Q: What does DFT-r2SCAN give for an In atom (bonded to 5 O; to 6 O without the defect; 3.67 Å from the defect) at an O vacancy holding one H (charge -1; as H on metal; the missing O was bonded to 1 Ga and 2 Zn; nearest metals Ga at 1.8 Å, Zn at 2.0 Å, Zn at 2.7 Å, Ga at 3.0 Å and Ga at 3.3 Å) in a-InGaZnO4 (cooling rate 3 K/ps) (remark: not checked against measurements; a learned potential made the glass; metals trap two of the electrons, and in HSE06 such forms are almost never as stable as charge +1; includes a lasting rearrangement of the glass; without the cell's charged background, about 0.2 eV higher per unit of positive charge; with the core hole its sign may differ)?
A: The In 1s binding energy shift in the initial-state approximation, relative to the In mean in the pristine film is 0.54 eV and the In 1s binding energy shift in the initial-state approximation, relative to the same atom without the defect is -0.07 eV.

Q: What does DFT-r2SCAN give for an In atom (bonded to 5 O; 2.85 Å from the defect) at interstitial H (charge +1; as a hydroxyl; nearest metals Zn at 2.4 Å, Zn at 2.5 Å, Zn at 2.6 Å, In at 2.7 Å and Zn at 2.8 Å) in a-InZnO (In:Zn = 1:3) (remark: not checked against measurements; a learned potential made the glass; includes a lasting rearrangement of the glass; without the cell's charged background, about 0.2 eV higher per unit of positive charge; with the core hole its sign may differ)?
A: The In 1s binding energy shift in the initial-state approximation, relative to the In mean in the pristine film is 0.01 eV and the In 1s binding energy shift in the initial-state approximation, relative to the same atom without the defect is -0.10 eV.

Task: estimate the DFT-r2SCAN result for an In atom (bonded to 5 O and 1 H; to 5 O without the defect; 2.29 Å from the defect) at an O vacancy holding one H (charge +1; as H on metal; the missing O was bonded to 3 In and 1 Ga; nearest metals Ga at 1.8 Å, In at 2.2 Å, In at 2.3 Å, In at 2.3 Å and In at 3.4 Å) in In-Ga-Zn oxide (amorphous, 5:1:3 metal atomic ratio) (remark: not checked against measurements; a learned potential made the glass; without the cell's charged background, about 0.2 eV higher per unit of positive charge; with the core hole its sign may differ).
Answer: In 1s binding energy shift in the initial-state approximation, relative to the In mean in the pristine film 0.58 eV and In 1s binding energy shift in the initial-state approximation, relative to the same atom without the defect 0.42 eV

Task: estimate the DFT-r2SCAN result for an In atom (bonded to 5 O; 3.94 Å from the defect) at interstitial H (charge -1; as a hydroxyl; nearest metals Zn at 2.4 Å, Ga at 2.9 Å, In at 2.9 Å, In at 2.9 Å and In at 3.0 Å) in In-Ga-Zn oxide (amorphous, 2:1:1 metal atomic ratio) (remark: not checked against measurements; a learned potential made the glass; it may ionize in a larger cell; metals trap two of the electrons, and in HSE06 such forms are almost never as stable as charge +1; without the cell's charged background, about 0.2 eV higher per unit of positive charge; with the core hole its sign may differ).
Answer: In 1s binding energy shift in the initial-state approximation, relative to the In mean in the pristine film 0.32 eV and In 1s binding energy shift in the initial-state approximation, relative to the same atom without the defect 0.06 eV

Q: What does DFT-r2SCAN give for an In atom (bonded to 5 O and 1 H; to 6 O without the defect; 2.04 Å from the defect) at an O vacancy holding two H (charge 0; as two H on metals; the missing O was bonded to 2 In, 1 Ga and 1 Zn; nearest metals In at 2.1 Å, In at 2.1 Å, Ga at 2.3 Å, Zn at 2.8 Å and Ga at 3.3 Å) in In-Ga-Zn oxide (amorphous, 3:1:2 metal atomic ratio) (remark: not checked against measurements; a learned potential made the glass; includes a lasting rearrangement of the glass; with the core hole its sign may differ)?
A: The In 1s binding energy shift in the initial-state approximation, relative to the In mean in the pristine film is 0.00 eV and the In 1s binding energy shift in the initial-state approximation, relative to the same atom without the defect is 0.25 eV.

Task: estimate the DFT-r2SCAN result for an In atom (bonded to 6 O; 3.34 Å from the defect) at an O vacancy holding one H (charge -1; as H on metal; the missing O was bonded to 3 In and 1 Ga; nearest metals Ga at 1.6 Å, In at 2.2 Å, In at 2.4 Å, In at 2.5 Å and Ga at 3.4 Å) in In-Ga-Zn oxide (amorphous, 2:1:2 metal atomic ratio) (remark: not checked against measurements; a learned potential made the glass; the structure isn't a minimum in HSE06; it may ionize in a larger cell; metals trap two of the electrons, and in HSE06 such forms are almost never as stable as charge +1; without the cell's charged background, about 0.2 eV higher per unit of positive charge; with the core hole its sign may differ).
Answer: In 1s binding energy shift in the initial-state approximation, relative to the In mean in the pristine film -0.50 eV and In 1s binding energy shift in the initial-state approximation, relative to the same atom without the defect 0.01 eV

Task: estimate the DFT-r2SCAN result for an In atom (bonded to 6 O; 3.86 Å from the defect) at an O vacancy holding two H (charge +2; as one H on metal and a hydroxyl; the missing O was bonded to 2 In and 2 Ga; nearest metals Ga at 1.8 Å, Ga at 2.2 Å, In at 2.4 Å, In at 2.5 Å and Zn at 3.5 Å) in In-Ga-Zn oxide (amorphous, 4:2:3 metal atomic ratio) (remark: not checked against measurements; a learned potential made the glass; without the cell's charged background, about 0.2 eV higher per unit of positive charge; with the core hole its sign may differ).
Answer: In 1s binding energy shift in the initial-state approximation, relative to the In mean in the pristine film 0.41 eV and In 1s binding energy shift in the initial-state approximation, relative to the same atom without the defect 0.39 eV

Q: What does DFT-r2SCAN give for an In atom (bonded to 5 O; 3.48 Å from the defect) at an O vacancy (charge +2; the missing O was bonded to 3 In and 1 Ga; nearest metals Ga at 2.1 Å, In at 2.5 Å, In at 2.5 Å, In at 2.6 Å and Zn at 2.8 Å) in amorphous In-Ga-Zn oxide (In:Ga:Zn = 4:1:1) (remark: not checked against measurements; a learned potential made the glass; without the cell's charged background, about 0.2 eV higher per unit of positive charge; with the core hole its sign may differ)?
A: The In 1s binding energy shift in the initial-state approximation, relative to the In mean in the pristine film is 0.04 eV and the In 1s binding energy shift in the initial-state approximation, relative to the same atom without the defect is 0.27 eV.

Q: What does DFT-r2SCAN give for an In atom (bonded to 5 O and 1 H; to 5 O without the defect; 2.07 Å from the defect) at an O vacancy holding two H (charge 0; as two H on metals; the missing O was bonded to 1 In and 2 Zn; nearest metals Zn at 2.2 Å, In at 2.2 Å, Zn at 2.4 Å, In at 2.9 Å and Zn at 3.2 Å) in amorphous In-Ga-Zn oxide (In:Ga:Zn = 2:1:3) (remark: not checked against measurements; a learned potential made the glass; with the core hole its sign may differ)?
A: The In 1s binding energy shift in the initial-state approximation, relative to the In mean in the pristine film is 0.04 eV and the In 1s binding energy shift in the initial-state approximation, relative to the same atom without the defect is -0.10 eV.

Q: What does DFT-r2SCAN give for an In atom (bonded to 5 O; 3.75 Å from the defect) at an O vacancy (charge +2; the missing O was bonded to 1 In and 2 Ga; nearest metals In at 1.8 Å, Ga at 1.9 Å, Ga at 2.2 Å, Ga at 3.5 Å and Zn at 3.7 Å) in In-Ga-Zn oxide (amorphous, 1:2:1 metal atomic ratio) (remark: not checked against measurements; a learned potential made the glass; includes a lasting rearrangement of the glass; without the cell's charged background, about 0.2 eV higher per unit of positive charge; with the core hole its sign may differ)?
A: The In 1s binding energy shift in the initial-state approximation, relative to the In mean in the pristine film is 0.11 eV and the In 1s binding energy shift in the initial-state approximation, relative to the same atom without the defect is 0.08 eV.

Q: What does DFT-r2SCAN give for an In atom (bonded to 6 O; to 5 O without the defect; 3.59 Å from the defect) at an O vacancy (charge +2; the missing O was bonded to 2 In, 1 Ga and 1 Zn; nearest metals In at 2.1 Å, Ga at 2.2 Å, Zn at 2.5 Å, Zn at 3.6 Å and In at 3.6 Å) in In-Ga-Zn oxide (amorphous, 1:3:2 metal atomic ratio) (remark: not checked against measurements; a learned potential made the glass; without the cell's charged background, about 0.2 eV higher per unit of positive charge; with the core hole its sign may differ)?
A: The In 1s binding energy shift in the initial-state approximation, relative to the In mean in the pristine film is 0.30 eV and the In 1s binding energy shift in the initial-state approximation, relative to the same atom without the defect is 0.05 eV.

Task: estimate the DFT-r2SCAN result for an In atom (bonded to 6 O; 3.92 Å from the defect) at an O vacancy holding one H (charge -1; as H on metal; the missing O was bonded to 3 In and 1 Zn; nearest metals Zn at 1.9 Å, In at 2.2 Å, In at 2.6 Å, In at 3.1 Å and Zn at 3.7 Å) in amorphous In-Ga-Zn oxide (In:Ga:Zn = 1:1:2) (remark: not checked against measurements; a learned potential made the glass; metals trap two of the electrons, and in HSE06 such forms are almost never as stable as charge +1; includes a lasting rearrangement of the glass; without the cell's charged background, about 0.2 eV higher per unit of positive charge; with the core hole its sign may differ).
Answer: In 1s binding energy shift in the initial-state approximation, relative to the In mean in the pristine film -0.14 eV and In 1s binding energy shift in the initial-state approximation, relative to the same atom without the defect 0.14 eV